Computed values

When adsorbed CH3CH on Al/Sc-terminated Al3Sc(111) is calculated with rev-vdW-DF2, the shortest C-Al distance (adsorbate C, surface Al) is 2.11 Å, the shortest C-Sc distance (adsorbate C, surface Sc) is 2.25 Å, the shortest H-Sc distance (adsorbate H, surface Sc) is 2.17 Å, the max. C-H bond length (adsorbate) is 1.13 Å and the C–C bond distance in the adsorbate is 1.53 Å.
We ran rev-vdW-DF2 on CH3 adsorbed on Al-terminated RuAl(100) precovered with 5.6 CH3 per nm² (1.07 nm² cell) (remark: the layer rearranges into a higher form than its reference, and a lower one may exist) and found that its shortest C-Al distance (adsorbate C, surface Al) is 2.00 Å and its d(C–H) in the adsorbate is 1.10 Å.
We ran r2SCAN+rVV10 on BMe3 adsorbed on bare α-Al2O3(0001) (coverage 0.73 per nm², intact) and found that its shortest adsorbate–surface C–Al distance is 2.13 Å, its shortest adsorbate–surface B–O distance is 1.67 Å, its largest Δr(B–C) upon adsorption is 0.149 Å and its largest Δr(C–H) upon adsorption is 0.028 Å.
We ran rev-vdW-DF2 on Cp adsorbed on Al-terminated Al3Ti(110) and found that its shortest C-Al distance (adsorbate C, surface Al) is 2.28 Å and its largest C-C bond length inside the adsorbate is 1.45 Å.
When CHNH adsorbed on Al-terminated γ-TiAl(110) is calculated with rev-vdW-DF2, the shortest C-Al distance (adsorbate C, surface Al) is 2.01 Å, the shortest C-Ti distance (adsorbate C, surface Ti) is 2.18 Å, the shortest H-Ti distance (adsorbate H, surface Ti) is 1.94 Å, the shortest N-Al distance (adsorbate N, surface Al) is 1.92 Å, the shortest N-Ti distance (adsorbate N, surface Ti) is 2.27 Å and the d(C–H) in the adsorbate is 1.16 Å.
When CH3CH(CH3)NCCH2 adsorbed on Al/Ni-terminated NiAl(110) is calculated with rev-vdW-DF2, the shortest C-Al distance (adsorbate C, surface Al) is 2.20 Å, the shortest C-Ni distance (adsorbate C, surface Ni) is 1.94 Å, the shortest N-Al distance (adsorbate N, surface Al) is 1.95 Å, the shortest N-Ni distance (adsorbate N, surface Ni) is 2.10 Å, the largest C-C bond length inside the adsorbate is 1.53 Å and the max. C-N bond length (adsorbate) is 1.50 Å.
We ran rev-vdW-DF2 on the cyclo[CCH2CH2CHCHCH2CH2CH] ring on Al-terminated CuAl2(001) (θ phase) and found that its shortest C-Al distance (adsorbate C, surface Al) is 2.02 Å and its largest C-C bond length inside the adsorbate is 1.56 Å.
When chain-C6 adsorbed on Al/Rh-terminated RhAl(110) (chain-C6: a chain of bare carbon atoms) is calculated with rev-vdW-DF2, the shortest C-Al distance (adsorbate C, surface Al) is 1.92 Å, the shortest C-Rh distance (adsorbate C, surface Rh) is 2.25 Å and the largest C-C bond length inside the adsorbate is 1.33 Å.